First-principles data

LiBeAs [P63mc], neutral Be vacancy, 72-atom cell / TASK / theoretical largest energy gap near the Fermi level 2.318 eV / theoretical ε(lowest unoccupied) − ε(highest occupied) 0.000 eV
aluminate sodalite Cd4Al6O12Te, neutral aluminum on the cadmium site, 46-atom supercell, referenced to the pure elements / SOGGA (remark: doubtful: it includes the strain energy of another functional's geometry) / energy of formation -1.2 eV
LaYCoIn [Cmc21] / PET-OMat-S (machine-learned potential) / cell volume per atom 26 Å³ per atom
Sc2Co3Si [P63/mmc], neutral Sc vacancy, 36-atom cell, from the pure elements / PBEsol / energy of formation 3.0 eV